r²SCAN+rVV10 gives the (10-14) surface of Au2ScInO4 (R-3m) a surface energy of 1.0 J/m².
r²SCAN gives a Cu<sub>2</sub>GeSe<sub>2</sub>S(112) slab (Imm2) a surface energy of 0.4 J/m².
r²SCAN+rVV10 gives the (001) surface of BeReON2H (Pm) a surface energy of 0.7 J/m².
r²SCAN predicts that the (010) surface of ZnGeN2 (Pca21) has a surface energy of 1.8 J/m².
r²SCAN gives a Ti<sub>2</sub>TaC<sub>2</sub>Bi(0001) slab (P6<sub>3</sub>/mmc) a surface energy of 0.5 J/m².
r²SCAN gives an Ag<sub>3</sub>TaO<sub>4</sub>(310) slab (I-43m) a surface energy of 0.6 J/m².
r²SCAN gives the (110) surface of LiRhSi2O6 (C2/c) a surface energy of 1.5 J/m².
r²SCAN predicts that the (120) surface of Y3ThCu8 (Pmm2) has a surface energy of 1.3 J/m².
r²SCAN gives a Na<sub>3</sub>SrNb<sub>4</sub>O<sub>12</sub>(211) slab (P4<sub>2</sub>mc) a surface energy of 1.3 J/m².
r²SCAN gives a CaLaLuHfO<sub>6</sub>(001) slab (Pc) (remark: may be polar) a surface energy of 1.5 J/m².
r²SCAN predicts that a CsNO<sub>2</sub>(01-12) slab (P3<sub>1</sub>21) has a surface energy of 0.1 J/m².
r²SCAN predicts that a Na<sub>3</sub>LiSn<sub>2</sub>O<sub>6</sub>(10-1) slab (C2/m) has a surface energy of 0.9 J/m².
r²SCAN predicts that a Rb<sub>2</sub>LiLaH<sub>6</sub>(331) slab (Fm-3m) has a surface energy of 0.2 J/m².
r²SCAN predicts that a Rb<sub>2</sub>CaSiO<sub>4</sub>(110) slab (I-4) has a surface energy of 0.7 J/m².
r²SCAN predicts that a TlCuMg<sub>17</sub>Cd<sub>5</sub>S<sub>24</sub>(221) slab (P1) has a surface energy of 0.6 J/m².
r²SCAN predicts that the (211) surface of CuAu3 (I-43m) has a surface energy of 1.0 J/m².